DFT results

Fe2CrSe4 (P-1, triclinic) / HSE / calculated bandgap 0.75 eV
Zr3Ru2Si4 (C2/m, monoclinic) / HSE / calculated bandgap 0.00 eV